Computed values

- SrLaGa₃ intermetallic (Cmcm), (130) face, Ga termination above Ga and La: r2SCAN surface energy γ 1.1 J/m^2
- Y6SbO12 (R-3), (0001) surface, ending in 3 O over 3 O and 3 Y: r2SCAN surface energy γ 0.9 J/m^2